First-principles data

crystal & case & theory & remark & quadrupole coupling constant C_Q of ¹¹⁵In [MHz] & EFG asymmetry parameter η \\
\hline
a-In–Ga–Zn–O with cation ratio In:Ga:Zn = 3:2:1 & In atom (bonded to 5 O at 2.11 to 2.15 Å), sample 3, generated by quenching, no defect introduced & r2SCAN meta-GGA & such values missed their lab check, which had only other elements; a learned potential made the glass & -158 & 0.79 \\
amorphous oxide of In and Zn in the atomic ratio 2:1 & In atom (bonded to 6 O; 3.71 Å from the defect) at interstitial H (charge +1; as a hydroxyl; nearest metals Zn at 2.4 Å, In at 2.8 Å, In at 2.8 Å, In at 2.9 Å and In at 3.2 Å) & r2SCAN meta-GGA & such values missed their lab check, which had only other elements; a learned potential made the glass & 202 & 0.22 \\